{"compound": "CdSiP₂", "space_group": "I-42d", "system": "share: 18", "method": "PBE0 with 18% exact exchange", "PBE0 band gap with 18% exact exchange [eV]": 2.26, "measured": "band gap = 2.1 eV (chalcopyrite, 300 K)"}